Calculated properties

We ran GGA-PBEsol on NiCoRu (I4mm, #107) and found that its ωp ∥ c is 5.119 eV, its direction-averaged ρλ is 5.214 10⁻¹⁶ Ω m², its basal-plane ρλ is 4.498 10⁻¹⁶ Ω m² and its c-axis resistivity scaling figure of merit (ρ0λ) is 7.648 10⁻¹⁶ Ω m².